crystal, symmetry, case, functional, remark, result
NiSi2, Fm-3m, "randomly placed interstitial C atoms, 12.1 per 100 lattice sites", r2SCAN on PBEsol geometries, "the lattice partly rebuilt itself on relaxing; a cell changed shape, which a film might not allow", "electronic density of states at the Fermi energy, N(EF) 0.23 states/(eV atom)"
gas-phase dipolar dissociation e⁻ + Rh(CO)2(NO) → Rh(CO)2⁻ + NO⁺ + e⁻, -, -, B2GP-PLYP-D3(BJ)//ωB97X-D3(BJ), not checked against measurements, 0 K thermochemical threshold energy 9.01 eV
a shorted capacitor of tetragonal (P4mm) BaTiO3 (001) between Co-ended CoAl(001) electrodes, -, "16 cation planes thick, ending in TiO2 below and BaO above, CsCl-type CoAl strained to fit the film, abrupt single-domain model, at the bottom electrode", r2SCAN+rVV10, "this method missed its lab check; carriers spilled into the film in r2SCAN+rVV10, so barriers and fields reflect a pinned band edge, not the interface; sensitive to spin; includes any change in the interface's bonding", "electron barrier change ΔΦn upon polarization switching (away from the electrode minus toward it) 0.54 eV; change in electron Schottky barrier height on polarization reversal, scaled to a thick film (P away from minus toward the electrode) 0.73 eV; effective charge-screening length l_eff 0.094 Å"
rutile TiO2 supercell (8 formula units) containing 1 oxygen vacancy and 2 Ga substituting for Ti, -, "minimum-energy arrangement among those tried, (001) film, biaxial in-plane strain = +2%, P1, ideal rutile coordinate system with a ≤ b", r2SCAN+rVV10, not checked against measurements; undoped rutile TiO2 comes out much too soft; includes local shifts around the defects, average Ti polar off-centering along a 0.071 Å; mean Ti polar displacement ⟨ub⟩ 0.040 Å; c component of the average Ti polar displacement 0.071 Å
hexagonal silicon carbide, P63mc, "stacking fault denoted (3,2) in Zhdanov's notation, lying in the (0001) plane, 4H polytype, Zhdanov notation read towards the Si face", r2SCAN, -, "normal displacement across the fault (positive for expansion) -0.004 Å; potential energy offset for electrons across the fault, cation-face side minus anion-face side -0.063 eV"
structural model 2 of the SiO2 film on Si3N4, -, Si atom (bonded to 1 H at 1.43 Å and 3 N at 1.69 to 1.73 Å; 5.6 Å into the amorphous Si3N4 from the interface) in a stack, r2SCAN ΔSCF on HSE06 geometries, atoms' shifts narrowly missed their lab check; one small model of the interface; the frozen core made Si's shifts 12% too large in test molecules, core-level shift (CLS) of Si 2p from its mean binding energy at interior sites of the amorphous Si3N4 -0.74 eV
H-terminated Si(111) (initially one H per surface Si) with 0.9 H atoms per nm² replaced by F, -, "recoil ejection of SiF from the surface, single trajectory, recoil energy 8.119 eV, whole SiF group kicked along the outward surface normal, 3 Si–Si bonds to the surface, group's Si atom 1.63 Å below the topmost atom, 1.15 nm² cell, 0 K", r2SCAN molecular dynamics, -, potential energy gained by the system at time 119.8 fs 6.81 eV
amorphous HfO2 on amorphous Al2O3, -, Hf atom (bonded to 6 O at 2.04 to 2.24 Å; 2.3 Å from the defect's centre; 3.7 Å into the amorphous HfO2 from the interface) at an O vacancy (charge +1; spin moment 1 μB; 4.1 Å into the amorphous HfO2 from the interface) in a stack, HSE06, one small model of the interface; includes a wider rearrangement of the stack, Hf IAO charge (ground state) 1.42 e
bare alpha-Al2O3 (0001), -, "surface Al atom (bonded to H and 3 O; 0.5 Å above the adsorbate-free surface's top heavy atom) beside reacted Si2H6 (split into H5Si2 (on O) and H (on Al)), coverage 0.73 × 10¹⁴ cm⁻²", PBEsol ΔSCF on r2SCAN+rVV10 geometries, "its lab check passed, but had no case like this; other products may be lower", Al 2p3/2 binding energy shift relative to the substrate peak -0.12 eV
an O vacancy with added H near the interface of amorphous SiO2 on amorphous InGaZnO4 (model 2), -, 2.3 Å into the amorphous InGaZnO4 from interface 1, HSE06, one site in one model; the defect moves or rebonds away from this site; an unsure charge correction; a lower structure may be missing; the passivant doesn't stay bonded at the defect; a nearby site is lower; a lower state of another sort isn't counted; includes a wider rearrangement of the stack; not checked against measurements, "binding energy relative to interstitial H 5.0 Å into amorphous InGaZnO4, bound positive, Fermi level at the amorphous InGaZnO4 valence band edge -0.04 eV; Eb (positive if bound) vs. interstitial H 5.0 Å into amorphous InGaZnO4, EF at mid-gap of amorphous InGaZnO4 -0.04 eV; binding energy (positive if bound) relative to interstitial H 5.0 Å into the amorphous InGaZnO4, Fermi level at the CBM of amorphous InGaZnO4 -0.04 eV"
cubic molybdenum, Im-3m, Ru_Mo defect, RPBE + defect scattering theory, -, residual resistivity per atomic percent in the dilute limit 2.47 μΩ cm per at.%
dissociation of SnF2Cl2 into SnF2Cl and Cl in the gas phase, -, -, B2GP-PLYP-D3(BJ)//ωB97X-D3(BJ), not checked against measurements, bond dissociation energy at 0 K 3.51 eV